When a P-on-O substitution in monoclinic hafnium(IV) oxide (oxygen site having 3 hafnium neighbours, mean distance 2.08 Å, excess of spin-up over spin-down worth 1 μB at charge +2 and 0 μB at charge +1, charge +1 relaxed to a metastable form) is calculated with r2SCAN (remark: it has rearranged away from the named sites; one charge is never the lowest (negative U); such values missed their lab check), the FWHM at 0 K of the luminescence from electron capture by a centre of charge +2 is 0.49 eV. When Ag in an interstitial position in 4H-carborundum (total spin moment of 1 μB in the +2 charge state and 0 μB in the +1 charge state, with a metastable structure in the +1 charge state) is calculated with DD-r2SCAN (remark: such values missed their lab check), the FWHM at 0 K of the luminescence from electron capture by a centre of charge +2 is 0.37 eV.